We ran DFT (r2SCAN) on an In atom (bonded to 4 O; 2.51 Å from the defect) at an O vacancy holding one H (charge +1; as H on metal; the missing O was bonded to 1 In, 1 Ga and 1 Zn; nearest metals Ga at 1.6 Å, Zn at 2.1 Å, In at 2.5 Å, Zn at 3.0 Å and In at 3.6 Å) in a-InGaZnO₄ at a low density of 5.24 g/cm³ (remark: such values missed their lab check, which had only other elements; a learned potential made the glass; the sign means little, as η is near 1) and found that its ¹¹⁵In C_Q is 377 MHz and its electric field gradient asymmetry parameter is 0.97. We ran optB88-vdW//rev-vdW-DF2 on the Br-transfer step from adsorbed MoBr₄ to the Mo(321) surface, MoBr₄* → MoBr₃* + Br* (remark: the same calculation in rev-vdW-DF2 missed its lab check; it probably has a faster way to split; further bonds break past the saddle) and found that its Ea from the adsorbed reactant is 0.06 eV and its Ea,app (from the gas-phase reactant) is -6.41 eV. We ran PBE0-D3(BJ)//ωB97X-D3(BJ) on electron-impact ion-pair formation from gas-phase Ni(OAc) giving Ni⁺ + OAc⁻ (remark: not checked against measurements) and found that its thermodynamic threshold (T = 0 K) is 8.54 eV. We ran r2SCAN+rVV10 on centrosymmetric orthorhombic (Pbcn) Hf₀.₅Zr₀.₅O₂ with Lu dopants on 6.25% of the metal sites and dopant-compensating vacancies on 1.56% of the O sites (stress-free, Hf₁₅Zr₁₅Lu₂O₆₃ SQS supercell, one configuration) and found that its ECN of O is 2.9 and its mean interatomic distance from O to its bonded neighbors is 2.091 Å. We ran rev-vdW-DF2 on the reaction CpH* → (Cp)* + H* on Mo/N-terminated β-Mo2N(001) (remark: this method missed its lab check) and found that its Ea from the adsorbed reactant is 1.14 eV and its Ea,app (from the gas-phase reactant) is -1.58 eV. When the reaction HCl(g) → HCl(surface, split or whole) on initially bare InP(110) surface at HCl coverage of 8.2 nm⁻² (cell area 1.47 nm²) is calculated with RPBE//r2SCAN+rVV10 (remark: r2SCAN+rVV10 missed its lab check on metals; a rebuilt layer, which a real surface needn't reach), the average ΔE of reaction over the coverage range from zero to the present coverage is -0.63 eV and the incremental reaction energy, averaged from 6.1 per nm² up to this coverage is -0.10 eV. We ran harmonic transition-state theory on r2SCAN+rVV10//rev-vdW-DF2 on the reaction MoCl5* + H* → MoCl4* + HCl* on Si-terminated tetragonal MoSi2(112) (remark: the same calculation in rev-vdW-DF2 missed its lab check on barriers; only an estimate, as no saddle converged) and found that its log10(kf/s⁻¹) at 200 °C, per site at unit coverages is -7.6, its log10(kf/s⁻¹) at 300 °C, per site at unit coverages is -3.8, its log10(kf/s⁻¹) at 400 °C, per site at unit coverages is -1.2 and its log₁₀(k_−1/s⁻¹), reverse step, per site with θ = 1 for each reacting adsorbate, T = 300 °C is 5.2. When interstitial H near the interface of SiO2 on Si0.75Ge0.25(110) strained to Si (5.2 Å into the amorphous SiO2 from interface 2, bonded to 1 O at charge +1, bonded to 1 Si at charge -1) is calculated with hybrid DFT (HSE06) (remark: one site in one model; this method missed its lab check), the effective electron correlation energy, U_eff, of the defect in charge state 0 is -1.12 eV. When O⁺ elimination from IO₂⁺ in vacuum to yield IO is calculated with ωB97M-V//ωB97X-D3(BJ) (remark: not checked against measurements; spin-contaminated), the dissociation energy at 0 K is 5.98 eV. We ran ωB97M-V//r2SCAN+rVV10 on the reaction C3H9Si* + H2O → C3H10OSi + H* at a full inhibitor layer of (dimethylamino)trimethylsilane (bound by SiMe3(NMe2) + H* → SiC3H9* + C2H7N; 2.5 per nm²) on amorphous HfO2 with 6.7 OH per nm² (1.19 nm² cell) (remark: r2SCAN+rVV10 missed its lab check on layers' densities and losses; one patch of a glass that a learned potential made) and found that its reaction energy before product desorption, relative to the separated reactants is -0.24 eV, its ΔEr for non-interacting reactants going to non-interacting products is 0.51 eV and its byproduct desorption energy, E_des is 0.75 eV. We ran PBE0-D3(BJ)//ωB97X-D3(BJ) on the dissociative attachment process e + SF₄Cl → F⁻ + SF₃Cl in the gas phase (remark: not checked against measurements) and found that its thermodynamic threshold (T = 0 K) is -1.26 eV. We ran ωB97X-D3(BJ) on gaseous CH2ClI⁺ (doublet, cation of: chloroiodomethane) and found that its θ(H–C–I) is 110 degrees. We ran ωB97M-V//r2SCAN+rVV10 on the etch step *OH + *OH → *O + H2O(g) (H2O forming from OH and a neighbouring OH; once the site has reacted with 2 HBr) on bare tetragonal SrTiO3(001), SrO-ended (1.21 nm² cell) (remark: not checked against measurements; a higher saddle may lie on the way; the initial surface may have a lower form; the saddle covers only a later part of the step) and found that its activation energy barrier is 0.48 eV and its max_(i<j) (Ej − Ei) along the reaction path, including desorption is 1.47 eV. When an ordered monolayer of the carboxylic acid C11H5F17O2 (R-COOH → RCOO* + H*, R = 1H,1H,2H,2H-perfluorodecyl, H* on a surface anion) on clean α-Al₂O₃(0001) surface is calculated with r2SCAN+rVV10 on rev-vdW-DF2 geometries (remark: this kind of calculation missed its lab check; at one density or more, includes a rearrangement of the surface; at one density or more, a surface atom has sunk, which raises the work function, and another form may be as low), the surface density that minimises the energy per adsorbed molecule (2.04, 2.56 and 3.41 compared) is 2.04 molecules/nm². When the gas-phase oxidative-addition pathway from PtCl₂(CO)₂ + HCl to PtHCl₃(CO)₂ is calculated with transition-state theory with Eckart tunneling on ωB97M-V//ωB97X-D3(BJ) (remark: this method missed its lab check on rates; may be far slower at low pressure), the high-pressure-limit log₁₀(reaction efficiency per collision) at 100 °C is -31.9, the high-pressure-limit log₁₀(reaction efficiency per collision) at 200 °C is -26.0, the high-pressure-limit log₁₀(reaction efficiency per collision) at 300 °C is -22.1 and the high-pressure-limit log₁₀(reaction efficiency per collision) at 400 °C is -19.4. When the decomposition of adsorbed Sc(CH₃C(CH₂)CH₃)Br₂ to adsorbed ScBr₂ and CH₃C(CH₂)CH₃ species on the Al/Sc-terminated (111) surface of Al₃Sc is calculated with harmonic transition-state theory on optB88-vdW//rev-vdW-DF2 (remark: the same calculation in rev-vdW-DF2 missed its lab check on barriers), the base-10 logarithm of the forward reaction rate constant in s⁻¹ at 200 °C is 3.9, the base-10 logarithm of the forward reaction rate constant in s⁻¹ at 300 °C is 5.3, the base-10 logarithm of the forward reaction rate constant in s⁻¹ at 400 °C is 6.2 and the log₁₀(k_−1/s⁻¹), reverse step, per site with θ = 1 for each reacting adsorbate, T = 300 °C is 8.6.